First-principles data

[PBEsol+SOC] FeCo₂Ni₅ [#65]: density of electronic states g(E) within roughly 0.4 eV on either side of the Fermi level = 1.213 states/eV per atom, largest on-site spin moment = 2.646 μ_B, largest magnitude of the atomic orbital moment μL = 0.088 μ_B
[rev-vdW-DF2] InGa₂TeSSe [#8]: formation energy from the elements = -0.46 eV/atom
[SevenNet-0 (machine-learned potential)] TiB₂ [#164], substitutional Zr on the Ti site (ZrTi), substitution level 1/18: energy of substitution = 0.61 eV
[DFT (PBEsol)] Mg₂Hf₂Zr [#139], neutral vacancy on the Mg sublattice (VMg), 25-atom supercell, referenced to the pure elements: E_f = 1.46 eV
[DFT (r2SCAN)] Co4Ni3 [Immm], (110) surface, 6.0 Å film: surface energy = 2.24 J m⁻²
[DFT (r2SCAN)] MgCdZn4S6 [R3]: calculated largest eigenvalue gap in the neighborhood of the Fermi level = 2.635 eV, calculated energy gap between occupied and unoccupied states = 2.635 eV
[DFT (r2SCAN)] TaPtGe [#11]: elastic Debye temperature θD = 296.1 K
[DFT (r2SCAN)] stannite Cu₂CdSiTe₄ [#121], substitutional Bi on the Cu site (BiCu), substitution level 1/8 (remark: doubtful): energy of substitution = 2.93 eV
[MACE-MPA-0 (machine-learned potential)] Li2O [Fm-3m], (311) surface, 13.8 Å film: surface energy = 1.35 J m⁻²
[DFT-LDA] Hf₃Rh₃Ni₂B [#189]: density of electronic states g(E) within roughly 0.4 eV on either side of the Fermi level = 0.456 states/eV per atom
[r2SCAN+rVV10] (010)-oriented PdCu₄ surface [#12], 7.3 Å slab: surface energy = 2.01 J m⁻²
[hybrid DFT (HSE06)] (110)-oriented Sc₅PdGa₄ surface [#123], 9.4 Å slab: work function Φ = 3.81 eV
[PET-OMAD-S+D3(BJ) (machine-learned potential)] (010)-oriented ordered Cd₀.₂Zn₀.₈S₀.₆Te₀.₄ surface [#44], 8.1 Å slab: surface energy = 0.60 J m⁻²
[DFT (PBEsol)] (001)-oriented V₄W₃ surface [#139], 10.6 Å slab: density of electronic states g(E) within roughly 0.2 eV on either side of the Fermi level = 1.358 states/eV per atom
[vdW-DF3-opt1] (100)-oriented AlB₂P₂As surface [#5], 5.1 Å slab (remark: doubtful: it includes the strain energy of another functional's geometry): surface energy = 1.40 J m⁻²
[DFT (r2SCAN)] MnFeSi₂ [#123], neutral Fe-on-Mn antisite (FeMn), 32-atom supercell, referenced to the pure elements: E_f = -0.33 eV